Computed values

## pristine Mo(110) compared with an amorphous Si3N4 surface carrying 4.3 NH2 and 4.3 NH groups per nm², initial uptake of bis(cyclopentadienyl)dihydridomolybdenum after the inhibitor acetylacetone (enol) (100 Pa; a full layer wherever it stays), precursor partial pressure 10 Pa
transition-state theory on r2SCAN+rVV10 (no better than guessing on published processes) results
remark: this method missed its lab check on sticking probabilities; first steps on ideal surfaces, not a film's selectivity; one patch of a glass that a learned potential made; the slab has a lower form; this approach missed its lab check on selectivity; uptake on Mo(110) may be too high
log10 of the Mo(110)/Si3N4 uptake rate ratio at 150 °C: -19.3
log10 of the Mo(110)/Si3N4 uptake rate ratio at 250 °C: -15.6
log10 of the Mo(110)/Si3N4 uptake rate ratio at 350 °C: -13.0